| Compound | Space group | System | Functional | Remark | Result |
|---|---|---|---|---|---|
| Rh7PdZn6Te | P4mm | (001) facet | r²SCAN | on the Pd side of (001), next to Pd | barrier to splitting adsorbed H2 in r2SCAN 0.28 eV; transition-state energy for splitting H2 in r2SCAN -0.25 eV; energy of H2's fragments side by side in r2SCAN -0.63 eV |
| Sc2GeTe | Cmcm | - | r²SCAN | - | net magnetic moment 0.00 μB per atom |
| BaIrZn2 | Cmcm | neutral barium vacancy (V(Ba)) | r²SCAN | - | change of the net moment by a vacancy 0.00 μB |
| Ru7Nb3O20 | Cmmm | - | r²SCAN | - | largest atomic moment 0.83 μB; magnetisation 0.00 T; size of the spin polarisation at Fermi level 0.00 % |
| Ti8Co15Si8 | F-43m | (311) facet | r²SCAN | - | surface energy 2.75 J/m² |
| RhTaO4 | Pnc2 | - | r²SCAN | - | net magnetic moment 0.00 μB per atom |
| Ge4Se3S | Pmn21 | - | HSE | - | complexity factor of the holes in HSE06 4.6; hole mass in HSE06, in the lightest direction 0.21 mₑ; hole mass in HSE06, in the heaviest direction 3.53 mₑ; least vertical distance from the holes' band to the next, near its edge, in HSE06 0.00 eV; assured complexity factor of the holes in HSE06 4.6; assured density-of-states mass of the holes in HSE06 1.13 mₑ |
| orthorhombic MgGeN2 | Pna21 | - | r²SCAN | - | net magnetic moment 0.00 μB per atom |